Q: What does PBEsol on r2SCAN geometries give for V migration by the vacancy mechanism in Ta2N [P-31m] (on Ta's site, paired with a vacancy of Ta) (remark: not checked against measurements)?
A: The Eb(solute–vacancy), with Eb > 0 for attraction is 0.18 eV.

Task: estimate the optB86b-vdW on r2SCAN geometries result for Bi diffusing by the vacancy mechanism in AlSc [Pm-3m] (starting from Bi_Sc + V_Sc, lowest-energy pair with Bi moved to the Al site) (remark: not checked against measurements; may not be converged with the cell's size; the host rearranges differently round the pair and the lone vacancy).
Answer: Eb(solute–vacancy), with Eb > 0 for attraction 0.60 eV

Q: What does RPBE on r2SCAN geometries give for Ir diffusing by the vacancy mechanism in molybdenum disilicide [I4/mmm] (starting from Ir_Si + V_Si, lowest-energy pair with Ir moved to the Mo site) (remark: not checked against measurements; may not be converged with the cell's size; the host rearranges differently round the pair and the lone vacancy)?
A: The Eb(solute–vacancy), with Eb > 0 for attraction is 1.11 eV.

Q: What does optB86b-vdW on r2SCAN geometries give for Pd diffusing by the vacancy mechanism in molybdenum monocarbide [P-6m2] (substituting for C, as a complex with a vacant C site) (remark: not checked against measurements; the host rearranges differently round the pair and the lone vacancy)?
A: The Eb(solute–vacancy), with Eb > 0 for attraction is 0.74 eV.

Q: What does r²SCAN give for Au diffusing by the vacancy mechanism in AlOs [Pm-3m] (substituting for Al, as a complex with a vacant Al site) (remark: not checked against measurements; a lower, disordered structure isn't counted; in the lowest pair an atom of Os has filled the Al vacancy and left its own site empty)?
A: The Eb(solute–vacancy), with Eb > 0 for attraction is 0.63 eV.

Q: What does RPBE on r2SCAN geometries give for Ir diffusing by the vacancy mechanism in tungsten carbide [P-6m2] (substituting for C, as a complex with a vacant C site) (remark: not checked against measurements; the host rearranges differently round the pair and the lone vacancy)?
A: The Eb(solute–vacancy), with Eb > 0 for attraction is 1.34 eV.

Q: What does r²SCAN give for Bi diffusing by the vacancy mechanism in molybdenum phosphide [P-6m2] (substituting for Mo, as a complex with a vacant Mo site) (remark: not checked against measurements; a structure wasn't relaxed in its final electronic state)?
A: The Eb(solute–vacancy), with Eb > 0 for attraction is 0.51 eV.